First-principles data

MnGaGe in P4/nmm (-1.2% biaxial strain in the (100) plane) was studied in HISS, where its calculated band-gap energy equals 0.00 eV. Within DFT (PBEsol), I4 In1 Na1 Rb2 in P2/m, monoclinic (ε_biax = -1.5% in the (100) plane) is found to have a calculated smallest valence-to-conduction band gap at the same k-point of 2.688 eV. Within PET-MAD-S 1.6 (machine-learned potential), Ca3 Rb1 Sr2 in P4/mmm, tetragonal is found to have a bulk modulus K of 10 GPa. Al1 C1 In1 Ti2 in P4/mmm, tetragonal (at the lattice parameters of Sc2InAlC) was studied in r2SCAN meta-GGA, where its DOS within ~0.2 eV of EF equals 0.923 states/eV per atom, its direction-averaged Drude plasma frequency equals 3.612 eV, its free-carrier plasma energy in the ab plane equals 3.624 eV, its c-axis Drude plasma frequency equals 3.586 eV, its orientationally averaged ρλ figure of merit equals 12.40 10⁻¹⁶ Ω m² and its bulk resistivity × MFP, basal plane equals 12.95 10⁻¹⁶ Ω m². Within rVV10, La5C in R-3m is found to have a DOS within ~0.2 eV of EF of 1.267 states/eV per atom. Cl6 K1 Pd1 Rb2 in I4/m, tetragonal was studied in HSE06 hybrid DFT, where its DOS within ~0.4 eV of EF equals 0.275 states/eV per atom. Within SCAN+rVV10, Sb2 Se1 in P4/nmm, tetragonal is found to have a formation energy per atom of 0.14 eV atom⁻¹. Within r²SCAN+rVV10, Sr2SiO4 (distrontium silicate) in P21/m, monoclinic is found to have a formation energy per atom of -3.28 eV atom⁻¹. Experiment gives Sr2SiO4 (phase not stated) a formation enthalpy of -2305 kJ/mol.